Simulation summary

According to r2SCAN+rVV10, Si2Cl6 on an unpassivated rutile TiO2(110) surface (non-dissociative adsorption, θ = 0.87 nm⁻²) (remark: at best metastable, as a reacted form is lower in r2SCAN+rVV10) has a shortest adsorbate–surface Cl–Ti distance of 2.90 angstrom, a largest Si-Cl bond length change upon adsorption of 0.022 angstrom and a largest change in silicon-silicon bond length on adsorption of 0.001 angstrom.

At the vdW-DF2 level, AlCl3 on TiN(111) covered by a full layer of O at the positions the next N atoms would take (non-dissociative adsorption, θ = 1.08 nm⁻²) (remark: an idealized termination; a bond of the surface opens) shows a shortest adsorbate–surface Cl–Ti distance of 2.39 angstrom.

At the RPBE level, Cl adatom on a bare TiC(100) slab (surface concentration 0.82E14 cm-2) shows a shortest adsorbate–surface Cl–Ti distance of 2.36 angstrom.